Simulation summary

compound; symmetry; theory; remark; CBM effective mass [m_0]
Sr3Ti2PbO9; P-3m1; PBEsol; -; 0.56
TiSi2C3; Pmm2; r²SCAN; doubtful; 0.53
MgCd2BeSe4; Pm; r²SCAN; -; 0.16
Na2YSbTe4; P2/m; PBEsol; doubtful; 0.18
Tl2HSBr; P21/m; LDA; -; 0.29
SrGeF; R-3m; r²SCAN; -; 0.09
SnZrCl6; R-3; r²SCAN; -; 0.70
NaSnCl3; Cmc21; MGGAC; -; 0.81
Cs2Na2OI2; I4/mmm; r²SCAN; -; 0.33
ordered KI1.5Cl0.5; P-1; PBEsol+D3; doubtful; 0.59
KNa2BiO4; I-42m; HSE06; -; 0.56
ordered Na0.5Li1.5BeTe0.5S1.5; Cm; HISS; -; 0.75
MgZn2SSe2; Cmc21; r2SCAN+SOC; -; 0.18
TiSnSe4; P2221; LDA; -; 0.47
HfPtSSe3; Pm; r²SCAN; doubtful; 0.33
FrNaHgS2; I-4m2; r²SCAN; -; 0.20
Li3YAs2; P-3m1; mBEEF; -; 0.34
MgSnSiO5; Cc; PBEsol; -; 0.38
ordered In0.2Ga0.8P; Imm2; HSEsol; doubtful; 0.38
HgAlAsSe; R3m; PBEsol; doubtful: the gap is so narrow that the bands may be inverted; 0.03
AgAlSO5; C2/c; r²SCAN; -; 0.46
Mg2Zr3O8; C2/m; r2SCAN+D3(BJ)-ATM; doubtful; 1.33
CuZn2BS4; I-4; r²SCAN; -; 0.25
BeCd2Se3; Cc; LDA; -; 0.12